Simulation summary

ωB97X-D3(BJ) predicts that gaseous Mo(CF3)F5⁻ (doublet, anion of: pentafluoro(trifluoromethyl)molybdenum) has a largest F-Mo-F angle of 174 degrees.
ωB97X-D3(BJ) predicts that gaseous MoF3Cl⁺ (doublet, cation of: chlorotrifluoromolybdenum) has a largest F-Mo-F angle of 125 degrees.
ωB97X-D3(BJ) gives gaseous MoF4Cl (name: chlorotetrafluoromolybdenum) a largest F-Mo-F angle of 177 degrees.